DFT results

Within HSE06, Bi2SnBa2(100) [P4/mbm, No. 127] (d_slab = 12.6 Å) (remark: doubtful: it includes the strain energy of another functional's geometry) is found to have a surface energy σ of 0.36 J m-2.

InRh8(110) [I4/mmm, No. 139] (d_slab = 11.5 Å) was studied in PET-OMat-S (machine-learned potential), where its surface energy σ equals 2.36 J m-2.

Within MEAM (force field), the (010) surface of V5Co [Cmmm] (12.2 Å film) is found to have a surface energy σ of 2.59 J m-2.

The (001) surface of LaZrCu [Cmcm] (9.9 Å film) was studied in PBEsol, where its surface energy σ equals 1.27 J m-2.